{"formula": "Ba8RhIn2", "sg": "C2/m, monoclinic", "xc": "DFT-r2SCAN", "total magnetic moment per atom [Bohr magnetons per atom]": 0.21}
{"formula": "MoCr4Pt", "sg": "F-43m, cubic", "xc": "DFT-r2SCAN", "total magnetic moment per atom [Bohr magnetons per atom]": 0.00}
{"formula": "AuSe6Br2", "sg": "P-1", "xc": "r2SCAN+rVV10", "total magnetic moment per atom [Bohr magnetons per atom]": 0.00}
{"formula": "Tl2PuTe3", "sg": "C2/m", "xc": "r2SCAN+rVV10", "total magnetic moment per atom [Bohr magnetons per atom]": 0.00}
{"formula": "MgCo4O8", "sg": "C2", "xc": "r2SCAN+U", "total magnetic moment per atom [Bohr magnetons per atom]": 0.00}
{"formula": "Ca2MoF8", "sg": "C2/m", "xc": "r2SCAN+U", "total magnetic moment per atom [Bohr magnetons per atom]": 0.18}
{"formula": "ScHf", "sg": "R-3m, rhombohedral", "xc": "DFT-r2SCAN", "total magnetic moment per atom [Bohr magnetons per atom]": 0.00}
{"formula": "CoGe3", "sg": "Cmce, orthorhombic", "xc": "DFT-r2SCAN", "total magnetic moment per atom [Bohr magnetons per atom]": 0.00}
{"formula": "Ca6VO8", "sg": "I4/mmm, tetragonal", "xc": "r2SCAN+U", "total magnetic moment per atom [Bohr magnetons per atom]": 0.07}
{"formula": "La5Sc4Si4", "sg": "I4/m, tetragonal", "xc": "DFT-r2SCAN", "total magnetic moment per atom [Bohr magnetons per atom]": 0.00}
{"formula": "RbNpV2O8", "sg": "C2/m, monoclinic", "xc": "DFT-r2SCAN", "total magnetic moment per atom [Bohr magnetons per atom]": 0.17}
{"formula": "Sr3Ce2PuN6", "sg": "C2/m, monoclinic", "xc": "DFT-r2SCAN", "total magnetic moment per atom [Bohr magnetons per atom]": 0.33}
{"formula": "Pu2AsS", "sg": "R-3m, rhombohedral", "xc": "DFT-r2SCAN", "total magnetic moment per atom [Bohr magnetons per atom]": 0.00}
{"formula": "K3Cu2PuCl9", "sg": "C2/m, monoclinic", "xc": "r2SCAN+rVV10", "total magnetic moment per atom [Bohr magnetons per atom]": 0.27}
{"formula": "K3Zn2FeF9", "sg": "C2/m, monoclinic", "xc": "r2SCAN+U", "total magnetic moment per atom [Bohr magnetons per atom]": 0.00}
{"formula": "Cr4RhIr7", "sg": "P-1", "xc": "DFT-r2SCAN", "total magnetic moment per atom [Bohr magnetons per atom]": 0.07}
{"formula": "Hf3V8In", "sg": "R3m, rhombohedral", "xc": "DFT-r2SCAN", "total magnetic moment per atom [Bohr magnetons per atom]": 0.09}
{"formula": "Ni2Fe3Cr(PO4)6", "sg": "R3, rhombohedral", "xc": "r2SCAN+U", "total magnetic moment per atom [Bohr magnetons per atom]": 0.17}
{"formula": "ordered Zr1.5Ti0.5Pd", "sg": "Cmmm, orthorhombic", "xc": "DFT-r2SCAN", "total magnetic moment per atom [Bohr magnetons per atom]": 0.00}
{"formula": "La3CuZn2", "sg": "P4/mmm, tetragonal", "xc": "DFT-r2SCAN", "total magnetic moment per atom [Bohr magnetons per atom]": 0.00}
{"formula": "PuICl6", "sg": "C2/m, monoclinic", "xc": "r2SCAN+rVV10", "total magnetic moment per atom [Bohr magnetons per atom]": 0.00}
{"formula": "ScMnRh6", "sg": "P4/mmm, tetragonal", "xc": "DFT-r2SCAN", "total magnetic moment per atom [Bohr magnetons per atom]": 0.00}
{"formula": "Bi7Ir3O18", "sg": "Cm, monoclinic", "xc": "DFT-r2SCAN", "total magnetic moment per atom [Bohr magnetons per atom]": 0.00}
{"formula": "V7As4", "sg": "C2/m, monoclinic", "xc": "DFT-r2SCAN", "total magnetic moment per atom [Bohr magnetons per atom]": 0.00}
{"formula": "Ti2Ni3Pt4", "sg": "C2/m, monoclinic", "xc": "DFT-r2SCAN", "total magnetic moment per atom [Bohr magnetons per atom]": 0.14}
{"formula": "Y3Co2Ga", "sg": "P4/mmm", "xc": "DFT-r2SCAN", "total magnetic moment per atom [Bohr magnetons per atom]": 0.00}
{"formula": "ZrVCo", "sg": "Imma", "xc": "DFT-r2SCAN", "total magnetic moment per atom [Bohr magnetons per atom]": 0.00}
{"formula": "K6O3Cl", "sg": "P21/m, monoclinic", "xc": "r2SCAN+rVV10", "total magnetic moment per atom [Bohr magnetons per atom]": 0.10}
{"formula": "KNaFeO3", "sg": "C2/c, monoclinic", "xc": "r2SCAN+U", "total magnetic moment per atom [Bohr magnetons per atom]": 0.00}
{"formula": "CdFe(SO4)2", "sg": "C2/m", "xc": "r2SCAN+U", "total magnetic moment per atom [Bohr magnetons per atom]": 0.00}
{"formula": "Sc3MoC4", "sg": "Immm, orthorhombic", "xc": "DFT-r2SCAN", "total magnetic moment per atom [Bohr magnetons per atom]": 0.00}
{"formula": "MoI3", "sg": "P21/m, monoclinic", "xc": "r2SCAN+U+rVV10", "total magnetic moment per atom [Bohr magnetons per atom]": 0.00}